Calculated properties

Al$_4$Ni$_3$Pt (space group Pmmm) | HSE12s | theoretical band gap E$_g$: 0.00 eV